{"compound": "CaNiPdGeSi", "space_group": "P4/nmm", "system": "1 + 1 superlattice", "method": "GGA-PBEsol", "density of electronic states g(E) within roughly 0.4 eV on either side of the Fermi level [states/eV per atom]": 0.511, "G_VRH [GPa]": 44.83, "modulus of elasticity (Hill average) [GPa]": 118.9, "c11 [GPa]": 170.9, "c12 [GPa]": 56.11, "c13 [GPa]": 103.5}
{"compound": "NTi", "space_group": "No. 189", "method": "r²SCAN", "density of electronic states g(E) within roughly 0.4 eV on either side of the Fermi level [states/eV per atom]": 0.658}
{"compound": "Mn2CoNiSi2", "space_group": "Pmc21", "system": "1 + 1 superlattice", "method": "r²SCAN", "density of electronic states g(E) within roughly 0.4 eV on either side of the Fermi level [states/eV per atom]": 0.465, "spin polarization around the Fermi energy [%]": -45.93, "highest spin moment of any atom [μ_B]": 3.348}
{"compound": "AlMnV2", "space_group": "No. 131", "method": "GGA-PBEsol", "density of electronic states g(E) within roughly 0.4 eV on either side of the Fermi level [states/eV per atom]": 0.819}
{"compound": "Al2Co2Sc", "space_group": "No. 139", "method": "DFT-LDA", "density of electronic states g(E) within roughly 0.4 eV on either side of the Fermi level [states/eV per atom]": 0.680}
{"compound": "CoCu2IrPt2", "space_group": "No. 12", "system": "superlattice period 1 + 1", "method": "GGA-PBEsol", "density of electronic states g(E) within roughly 0.4 eV on either side of the Fermi level [states/eV per atom]": 1.032, "spin polarization around the Fermi energy [%]": -39.57, "highest spin moment of any atom [μ_B]": 1.844}
{"compound": "CuMg2Sr", "space_group": "No. 63", "method": "DFT-LDA", "density of electronic states g(E) within roughly 0.4 eV on either side of the Fermi level [states/eV per atom]": 0.555}
{"compound": "Si2Y", "space_group": "No. 191", "method": "r²SCAN", "density of electronic states g(E) within roughly 0.4 eV on either side of the Fermi level [states/eV per atom]": 0.499}
{"compound": "CuLuSi", "space_group": "No. 194", "method": "GGA-PBEsol", "density of electronic states g(E) within roughly 0.4 eV on either side of the Fermi level [states/eV per atom]": 0.394}
{"compound": "BiTaZr2", "space_group": "No. 123", "method": "SCAN", "density of electronic states g(E) within roughly 0.4 eV on either side of the Fermi level [states/eV per atom]": 0.676}
{"compound": "IrPt5W2", "space_group": "No. 38", "method": "DFT-LDA", "density of electronic states g(E) within roughly 0.4 eV on either side of the Fermi level [states/eV per atom]": 0.702}
{"compound": "YLuBiO2", "space_group": "Cmmm", "system": "1 + 1 superlattice", "method": "HSE", "density of electronic states g(E) within roughly 0.4 eV on either side of the Fermi level [states/eV per atom]": 0.094}